GeAsTe2 (Pmmm), (001) surface, ending in GeTe over AsTe and, on the other side, ending in AsTe over GeTe by r2SCAN+rVV10 -> mean E_surf 0.39 J m-2, average isotropic surface stress (positive = tensile) 0.4 N/m
(001) Ge3Sn surface (P-4m2), top layer Sn, then Ge and, on the other side, top layer Ge, then Ge and Ge by DFT (r2SCAN) -> mean E_surf 0.92 J m-2, average isotropic surface stress (positive = tensile) 0.7 N/m
Ni7B3 (P63mc), (0001) surface, ending in 3 B over 3 Ni and, on the other side, ending in 4 Ni over 3 Ni by DFT (r2SCAN) -> mean E_surf 2.48 J m-2, average isotropic surface stress (positive = tensile) 1.3 N/m
(001) Al7InN8 surface (Cm), top layer InAlN2, then Al2N2 and, on the other side, top layer Al2N, then N by DFT (r2SCAN) -> mean E_surf 2.08 J m-2, offset of occupied surface levels above the VB edge 0.54 eV, offset of the empty surface band minimum below the bulk CBM 1.52 eV, average isotropic surface stress (positive = tensile) -0.9 N/m
ScAuSi (P-6m2), (10-10) surface, ending in half a plane of Sc over Au and, on the other side, ending in half a plane of Sc over Si by DFT (r2SCAN) -> mean E_surf 1.71 J m-2, average isotropic surface stress (positive = tensile) -0.4 N/m
(132) Mg4MnSeTe4 surface (I-4), top layer Mg, then Mg2MnTe4Se by r2SCAN+rVV10 -> mean E_surf 0.50 J m-2, average isotropic surface stress (positive = tensile) 0.2 N/m
(100) InPd5Se surface (P4/mmm), top layer Pd3Se, then Pd2In and, on the other side, top layer Pd2In, then Pd3Se by DFT (r2SCAN) -> mean E_surf 1.15 J m-2, average isotropic surface stress (positive = tensile) 1.0 N/m
(100) AlInP2 surface (P-4m2), top layer InP, then AlP and, on the other side, top layer AlP, then InP by DFT (r2SCAN) -> mean E_surf 0.86 J m-2, offset of the empty surface band minimum below the bulk CBM 0.63 eV, average isotropic surface stress (positive = tensile) 0.5 N/m
(101) Co2InTb surface (Pmma), top layer Tb, then Co and, on the other side, top layer Co, then In by DFT (r2SCAN) -> mean E_surf 1.49 J m-2, average isotropic surface stress (positive = tensile) 1.8 N/m
(100) GaNiTb surface (Pnma), top layer a half layer of Tb, then Tb and, on the other side, top layer a half layer of Tb, then Ga by DFT (r2SCAN) -> mean E_surf 1.48 J m-2, average isotropic surface stress (positive = tensile) 1.2 N/m
(100) CoSi2 surface (Cmce), top layer 2 Si, then Co and, on the other side, top layer Co, then 2 Si by DFT (r2SCAN) -> mean E_surf 2.39 J m-2, average isotropic surface stress (positive = tensile) 1.8 N/m
(101) AlGaSn2Sr3 surface (Imm2), top layer Sr, then Sn, Sr, Sn, Sr and Ga and, on the other side, top layer Al, then Ga by DFT (r2SCAN) -> mean E_surf 0.83 J m-2, average isotropic surface stress (positive = tensile) 0.7 N/m